Simulation summary

r2SCAN gives the tetragonal YMn2B2 (100) surface (space group I4/mmm) (5.1 Å film) (remark: doubtful: it includes the strain energy of another functional's geometry) a specific surface energy of 2.33 J m⁻².
r2SCAN predicts that the tetragonal Ta4Mn (110) surface (space group I4/m) (15.3 Å film) has a specific surface energy of 2.86 J m⁻².
HSE06 gives the trigonal MgZn2SSe2 (11-20) surface (space group P3m1) (8.0 Å film) a specific surface energy of 0.38 J m⁻².
mBEEF predicts that the hexagonal Y3AuAl3Si2 (10-10) surface (space group P-62m) (6.0 Å film) (remark: doubtful: it includes the strain energy of another functional's geometry) has a specific surface energy of 1.07 J m⁻².